Calculated properties

K2Mn(SO4)2·2H2O [P-1, no. 2] by r²SCANh → computed band gap 5.36 eV
rock salt ytterbium monoselenide by PBEsol → lattice parameter a 5.722 Å [lab value: a = 5.933 Å (B1)]
rock salt strontium sulfide [Fm-3m, no. 225] by HSE06 (remark: without LO-TO splitting) → top zone-centre optical mode 181 cm^-1 [lab value: zone-centre TO phonon 194 cm⁻¹ (NaCl type)]
Mo5Ge3 [P63/mcm, no. 193] by r2SCAN → unit-cell parameter c 5.114 Å